DFT results

We ran rev-vdW-DF2 on cyclo[CH2CHCHCHCHCH] adsorbed on Al-terminated Al3Ti(110) and found that its nearest-neighbour C_ads–Al_surf distance is 2.24 Å and its d<sub>max</sub>(C-C) within the adsorbate is 1.52 Å.
When the reaction O-H* + SiH2(NHtBu)2 → O-SiH(NHtBu)2* + H2 (first ligand exchange) on (101)-oriented alpha-cristobalite SiO<sub>2</sub> with a silanol number of 4.9 OH/nm2 (all single silanols) (1.63 nm² cell) is calculated with r2SCAN+rVV10, the ε<sub>HOMO</sub> of the starting slab relative to the vacuum level is -8.31 eV, the vacuum-referenced LUMO level of the slab prior to the reaction is -1.60 eV and the transition-state shift in the cell's outward dipole with respect to the surface before the reaction step is 0.30 e Å.
When Cl1 H1 Lu1 (space group R-3m, #166) (r2SCAN structure) is calculated with HSE06 + Boltzmann transport with a constant mean free path (remark: the same calculation in r2SCAN missed its lab check; without dispersion, so weakly bound layers or chains may lie too far apart; so anisotropic that a polycrystal's value can lie far from the mean), the n<sub>H</sub>(295 K) from the magnitude of the mean Hall coefficient is 0.0814 ×10²² cm⁻³ and the Hall mobility at 295 K divided by the mean free path in nm is 8.32 cm² V⁻¹ s⁻¹.
We ran r2SCAN meta-GGA on F incorporated on the O sublattice complexed with an O vacancy in baddeleyite-type HfO<sub>2</sub> (on the O site with 4 Hf neighbours at a mean 2.20 Å and the O site with 3 Hf neighbours at a mean 2.08 Å, net spin 0 μB at charge -1 and 1 μB at charge -2) (remark: one charge would lose its carrier to a band) and found that its configuration-coordinate difference ΔQ between the q = -1 and q = -2 equilibrium geometries is 2.31 amu^½ Å and its largest single-atom relaxation between charge states -1 and -2 is 0.16 Å.
We ran r2SCAN+rVV10 on Al,Ta-codoped polar orthorhombic ZrO<sub>2</sub> (Pca2₁) with 3.12% Al and 3.12% Ta on the cation sites (stress-free, one quasi-random Zr30AlTaO64 cell, single domain, axis 1 the long one and 3 along the polarization as counted from fluorite) (remark: not checked against measurements) and found that its piezoelectric tensor element e33 is -1.78 C m⁻², its piezoelectric tensor element e31 is -2.12 C m⁻², its piezoelectric tensor element e32 is -2.06 C m⁻², its piezoelectric tensor element e15 is -0.33 C m⁻² and its piezoelectric tensor element e24 is 0.80 C m⁻².
We ran ωB97M-V//ωB97X-D3(BJ) on gaseous IrO2Br (name: bromodioxoiridium) and found that its Br 4p character of the orbital vacated on vertical ionization is 57 %, its Ir 5d character of the orbital vacated on vertical ionization is 31 %, its O 2p character of the orbital vacated on vertical ionization is 12 % and its r.m.s. radius of the orbital that loses an electron on vertical ionisation is 1.8 Å.
We ran CCSD(T)//ωB97X-D3(BJ) on gaseous SiCl(OH)3 (name: chlorotrihydroxysilane) (remark: not checked against measurements; the ion is at best metastable) and found that its adiabatic electron affinity (AEA) with the anion as a loose complex of fragments is -0.28 eV and its vertical electron detachment energy of the weakly bound anionic fragment complex is 4.08 eV.
When the aqueous oxidation of the Si-Si bond of SiH(SiH3)2-SiH3 (a cluster model of silicon) by peracetic acid with HF (3 further explicit waters, etchant at 1 mol/L, its parts already together, one-step oxidation) is calculated with ωB97M-V/SMD//B3LYP-D4 (remark: this method missed its lab check), the gas-phase ΔE<sub>el</sub> part of the activation Gibbs energy at 25 °C is 89.7 kJ/mol, the solvation part of ΔG<sub>act</sub> (continuum model, T = 25 °C) is -20.6 kJ/mol, the ΔZPVE term in ΔG‡ (25 °C) is 0.1 kJ/mol, the thermal enthalpy contribution to the Gibbs free energy of activation at 25 °C is 1.7 kJ/mol and the entropy correction (-TΔS) to the Gibbs activation energy at 25 °C is 48.2 kJ/mol.
When a Zn atom (bonded to 4 O; 2.64 Å from the defect) at an O vacancy holding one H (charge -1; as H on metal; the missing O was bonded to 2 In and 1 Ga; nearest metals Ga at 1.5 Å, In at 1.8 Å, In at 2.3 Å, Zn at 3.1 Å and Zn at 3.2 Å) in amorphous InGaZnO<sub>4</sub> cooled from the melt at 3 K/ps is calculated with LAK on r2SCAN geometries (remark: such values missed their lab check; a learned potential made the glass; it may ionize in a larger cell; metals trap two of the electrons, and in HSE06 such forms are almost never as stable as charge +1), the zinc-67 quadrupolar coupling C_Q is -21.5 MHz.
We ran r2SCAN+rVV10 on a surface Ti atom (bonded to 5 Si, and to Cl of the adsorbate; 0.1 Å above the adsorbate-free surface's top heavy atom) beside adsorbed atomic Cl on bare C54-TiSi2(001) (coverage 0.64 per nm²) (remark: the thin slab distorts; the surface is metastable, as it has a lower form; includes a rearrangement of the slab; a bond of the surface opens) and found that its length of the shortest titanium–silicon bond is 2.58 Å, its largest bond length d(Ti–Si) is 2.78 Å and its titanium–chlorine bond distance to the adsorbate is 2.47 Å.
When the gas-phase DEA pathway from AlH(NH<sub>2</sub>) to the fragment anion NH<sub>2</sub>⁻ and its neutral counterpart AlH is calculated with ωB97M-V//ωB97X-D3(BJ) (remark: not checked against measurements), the thermodynamic threshold energy at 0 K is 2.25 eV.
We ran optB88-vdW on rev-vdW-DF2 geometries on an ordered monolayer of the carboxylic acid C13H10O2 (R-COOH → RCOO* + ½ H2, R = biphenyl-4-yl) on bare Ru(0001) (4.54 molecules per nm², 2 per cell) (remark: not checked against measurements; noisy by about 0.05 eV) and found that its work function Φ of the uncoated substrate is 5.32 eV.
We ran r2SCAN+rVV10 on rutile-type TiO<sub>2</sub> with 1 Al on the Ti sublattice and 1 F on the O sublattice per 8-formula-unit cell (lowest arrangement found, (001) film at 0% biaxial strain, space group Cm) (remark: not checked against measurements) and found that its effective co-ordination number of titanium is 5.7, its largest Ti displacement magnitude u<sub>max</sub> from ideal positions is 0.22 Å, its largest O displacement magnitude u<sub>max</sub> from ideal positions is 0.08 Å and its largest F displacement magnitude u<sub>max</sub> from ideal positions is 0.09 Å.
We ran harmonic transition-state theory on r2SCAN+rVV10//rev-vdW-DF2 on the reaction Co(cyclo[CCHCHCHCH])(CO)2* → Co(CO)2* + cyclo[CCHCHCHCH]* on Co(0001) (remark: the same calculation in rev-vdW-DF2 missed its lab check on barriers; its magnetic state may differ from rev-vdW-DF2's) and found that its log₁₀ of the forward rate constant k<sub>f</sub> (s⁻¹) at 200 °C is 3.6, its log₁₀ of the forward rate constant k<sub>f</sub> (s⁻¹) at 300 °C is 5.2, its log₁₀ of the forward rate constant k<sub>f</sub> (s⁻¹) at 400 °C is 6.3 and its lg(k<sub>rev</sub>/s⁻¹) at 300 °C, site-normalised, unit coverages is 10.8.
We ran optB88-vdW on rev-vdW-DF2 geometries on an ordered monolayer of the thiol C11H22S (R-SH → RS* + ½ H2, R = undec-10-enyl) on bare Mo(110) surface (remark: not checked against measurements; a small difference, which magnifies errors) and found that its differential reaction energy per molecule from 3.58 to 4.09 molecules/nm² (negative = favorable) is -3.4 eV and its differential reaction energy per molecule from 4.09 to 4.77 molecules/nm² (negative = favorable) is -3.6 eV.
We ran r2SCAN+rVV10 on a full inhibitor layer of p-toluidine (bound by toluidine → C7H8N* + ½ H2) on clean W(110) surface (1.48 nm² cell, 2.0 molecules per nm²) and found that its electron work function is 2.56 eV.
When planar-constrained hexagonal h-GaN doped with Si on 6.25% of cation sites and charge-balanced by 2.08% cation vacancies (stress-free, one quasi-random Ga44Si3N48 cell) is calculated with r2SCAN+rVV10, the cell volume normalised by the number of cation sites is 21.90 Å3 and the unit-cell c/a ratio is 1.438.
When the aqueous equilibrium [Sb(OH)3] + C2H2O4 ⇌ [Sb(C2O4)(OH)(H2O)] + H2O (ligand, in any protonation state: oxalate) is calculated with ωB97M-V/C-PCM//B3LYP-D4 with no outer waters (remark: not checked against measurements, and ωB97M-V/SMD's mean absolute error on binding constants is 8.1 log units), the log K value for the reaction at 25 °C is 3.7.
We ran transition-state theory on r2SCAN+rVV10 on pyridine adsorbed on clean Cu(111) surface (0.88 nm² cell) and found that its Arrhenius E<sub>des</sub> for intact molecular desorption at 250 °C is 0.86 eV, its log10 of the pre-exponential for desorption of the adsorbed molecule without reaction, in s⁻¹, at 250 °C is 16.4, its log10(k<sub>des</sub>/s⁻¹) for molecular desorption at 150 °C is 6.1, its log10(k<sub>des</sub>/s⁻¹) for molecular desorption at 250 °C is 8.1, its log10(k<sub>des</sub>/s⁻¹) for molecular desorption at 350 °C is 9.4 and its log10(k<sub>des</sub>/s⁻¹) for molecular desorption at 450 °C is 10.4.
We ran scalar-relativistic PBE0 on an isolated system of one neutral platinum atom and one neutral mercury atom (lowest electronic state found, classical scattering by the repulsive part of the potential, by centre-of-mass energy) (remark: not checked against measurements) and found that its momentum-transfer cross section at 100 eV is 5.96 Å², its momentum-transfer cross section at 300 eV is 3.97 Å², its momentum-transfer cross section at 1000 eV is 2.34 Å² and its momentum-transfer cross section at 3000 eV is 1.36 Å².
When rock-salt MgO with 1 Ba for Mg in 16 formula units (stress-free, space group Im-3m, pseudocubic axes a ≤ b ≤ c) is calculated with DFT-LDA (remark: not checked against measurements), the cell parameter a is 4.285 Å, the lattice constant b is 4.285 Å, the lattice constant c is 4.285 Å and the cell volume divided by the number of formula units is 19.66 Å3.
We ran unimolecular rate theory on ωB97M-V//PBE0-D3(BJ) on gaseous Al(CH3CH(CH2)CH3)2Cl (10 Pa in 100 Pa of N2) (remark: this method missed its lab check on main-group rates) and found that its lg(k/s⁻¹) at 100 °C, total for one-step unimolecular decomposition is -3.5, its lg(k/s⁻¹) at 200 °C, total for one-step unimolecular decomposition is 0.0, its lg(k/s⁻¹) at 300 °C, total for one-step unimolecular decomposition is 2.3, its lg(k/s⁻¹) at 400 °C, total for one-step unimolecular decomposition is 3.9 and its T<sub>dec</sub> (total one-step unimolecular decomposition rate = 0.01 s⁻¹) is 135 °C.
We ran scalar-relativistic PBE0 on an isolated system of one neutral molybdenum atom and one neutral tungsten atom (lowest electronic state found, relative to the separate atoms) (remark: not checked against measurements) and found that its interatomic potential at 0.35 Å is 10388.1 eV, its interatomic potential at 0.4 Å is 7117.6 eV, its interatomic potential at 0.45 Å is 4976.8 eV, its interatomic potential at 0.5 Å is 3499.9 eV, its interatomic potential at 0.6 Å is 1850.1 eV and its interatomic potential at 0.7 Å is 1053.7 eV.
When the gas-phase dissociative electron attachment e⁻ + ClNO → NCl⁻ + O is calculated with CCSD(T)//ωB97X-D3(BJ) (remark: not checked against measurements), the thermodynamic threshold energy at 0 K is 4.60 eV.